Computed values

According to HSE03, a tetragonal Y2HfP3(001) slab (space group I4/mmm, No. 139) (16.3 Å film) has a density of states N(E) averaged over approximately E_F ± 0.2 eV of 0.262 states/eV per atom.

At the PBEsol+SOC level, the (100) surface of U2Ni2Sn (space group P4/mbm) (6.7 Å film) shows a density of states N(E) averaged over approximately E_F ± 0.2 eV of 2.250 states/eV per atom, a largest local spin magnetic moment μ_spin of 1.032 μB and a maximum absolute m_orb over all atomic sites of 1.101 μB.

At the HSE level, a (100) film of CaPdAuGa2 (about 8 Å thick (on the ordered crystal's own axes), with Ag for the outermost Au) shows a density of states N(E) averaged over approximately E_F ± 0.2 eV of 0.505 states/eV per atom.

At the DFT-LDA level, the (001) surface of Cr4Ni (space group Fmmm) (9.9 Å film) shows a density of states N(E) averaged over approximately E_F ± 0.2 eV of 1.188 states/eV per atom.

At the r²SCAN level, an orthorhombic WNiSi(001) slab (space group Pnma, No. 62) (6.9 Å film) shows a density of states N(E) averaged over approximately E_F ± 0.2 eV of 0.506 states/eV per atom.

At the r²SCAN level, a monoclinic Sc3SiSe(100) slab (space group P21/m, No. 11) (14.9 Å film) shows a density of states N(E) averaged over approximately E_F ± 0.2 eV of 0.865 states/eV per atom.

According to v2-sregTM, an orthorhombic NbRh5(100) slab (space group Cmmm, No. 65) (7.7 Å film) has a density of states N(E) averaged over approximately E_F ± 0.2 eV of 1.322 states/eV per atom.

At the HSE level, a tetragonal Ni5Zn2As(100) slab (space group I4/mmm, No. 139) (7.2 Å film) (remark: doubtful) shows a density of states N(E) averaged over approximately E_F ± 0.2 eV of 0.407 states/eV per atom.